Simulation summary

Crystal, Symmetry, Theory, Result
Sc5AlN6, C2/m, PBE, min. Al–1NN distance 2.168 Å; longest Al–neighbour distance in the first coordination sphere 2.172 Å
Ga5AlN6, Cm, PBEsol, min. Al–1NN distance 1.892 Å; longest Al–neighbour distance in the first coordination sphere 1.904 Å
ordered In0.25Ga0.25Al0.5N, Cm, PBE, min. Al–1NN distance 1.883 Å; longest Al–neighbour distance in the first coordination sphere 1.980 Å
ordered In0.25Ga0.5Al0.25P, Cm, PBEsol, min. Al–1NN distance 2.340 Å; longest Al–neighbour distance in the first coordination sphere 2.411 Å
PdCu4Al4Sn, Cm, PBEsol, min. Al–1NN distance 2.389 Å; longest Al–neighbour distance in the first coordination sphere 3.177 Å
Al2Ga2SiO8, C2/m, PBEsol, min. Al–1NN distance 1.858 Å; longest Al–neighbour distance in the first coordination sphere 1.992 Å
AlB2N2P, Cm, PBE+D3(BJ), min. Al–1NN distance 1.792 Å
AlInGa4N6, Cm, PBE, min. Al–1NN distance 1.900 Å; longest Al–neighbour distance in the first coordination sphere 1.930 Å